First-principles data

amorphous SiO2 slab terminated with OH at an areal density of 4.1 nm⁻², etch step (*O)SiF3 + PF3(g) → *OPF2 + SiF4(g) (PF3 breaking the last Si-O back bond; once the site has reacted with 2 HF), reaction site: Si, initial bonds to F: 1.56, 1.57 and 1.57 Å, to O: 1.60 Å, bond broken: 1.60 Å, cell area: 1.45 nm² by RPBE//r2SCAN+rVV10 (remark: r2SCAN+rVV10 missed its lab check on barriers; a higher saddle may lie on the way; one patch of a glass that a learned potential made; one site of one small amorphous model; the surface is metastable, as it has a lower form) => activation barrier (from the adsorbed state) 1.77 eV, transition-state energy (relative to the separated reactants) 2.08 eV, reverse barrier (from the adsorbed products) 1.44 eV, overall barrier (largest rise from any state to a later one, desorption included) 2.08 eV
Si(111) surface with its remaining dangling bonds terminated by H, reaction SiH2Cl2(g) → SiH2Cl* + Cl* (dissociative adsorption) at two neighbouring top atoms (bare Si and bare Si), surface cell area 1.15 nm² by rev-vdW-DF2//r2SCAN+rVV10 (remark: r2SCAN+rVV10 missed its lab check on barriers) => activation barrier (from the adsorbed state) -0.10 eV, transition-state energy (relative to the separated reactants) -0.45 eV, reverse barrier 2.13 eV, overall barrier (largest rise from any state to a later one) 0.00 eV